Computed values

1. SnGeO3 (R-3, #148): r2SCAN CBM effective mass 0.98 m₀